DFT results

Within PBE, the (001) GeSiTi surface (#15) (film 4.4 angstroms in thickness) is found to have a vacuum work function of 3.86 eV.
Within r2SCAN, the (100) Al4CuRu surface (#97) (film 11.9 angstroms in thickness) is found to have a vacuum work function of 4.27 eV.
Within RPBE+U, the (001) surface of KMnS2 (C2/c) (12.2 Å film) (remark: doubtful) is found to have a vacuum work function of 4.69 eV.
Within PBE, the (100) CoPW surface (#62) (film 8.7 angstroms in thickness) is found to have a vacuum work function of 4.93 eV.
the (100) N2NbTa surface (#44) (film 5.8 angstroms in thickness) was studied in optB88-vdW, where its vacuum work function equals 5.07 eV.
Within r2SCAN, a sheet of NbS2 (niobium disulphide) is found to have a vacuum work function of 6.23 eV.
the (110) body-centered cubic potassium metal surface (film 11.2 angstroms in thickness) was studied in PBE, where its vacuum work function equals 2.42 eV. When it is measured, the work function is 2.39 eV (single crystal, (110) face).
The (10-10) surface of TiNbRu4Al2 (R-3m) (5.0 Å film) was studied in r2SCAN, where its vacuum work function equals 4.17 eV.